Compound & System & Functional & Remark & Vertical transition level for charge -1 to -2 above the VBM of 4H-SiC [eV] & Relaxation energy after the vertical transition from charge -1 to -2 [eV] & Total mass-weighted displacement, -1/-2 [amu^½ Å] \\
\hline
carbon substituted for silicon near the interface of SiO$_2$ with the (11$\bar{2}$0) face of 4H-SiC & 2.1 Å from interface 2 in a-SiO$_2$, coordinated by 4 O & hybrid DFT (HSE06) & one site in one model; includes a wider rearrangement of the stack; its rebonding leaves an atom further out short of a bond; involves a charge that breaks a bond of the interface's own; not converged with the cell's size; its depth differs with its charge; this method missed its lab check; includes rebonding & 2.87 & 0.58 & 12.6 \\